- In₂GeIBrCl₂ (I4mm): r2SCAN+rVV10 enthalpy of formation -0.73 eV atom⁻¹
- Nb₃Au₂ (I4/mmm): r2SCAN L* value 80, CIELAB a* -3, yellowness (b*) 0.00, chroma (C*ab) 3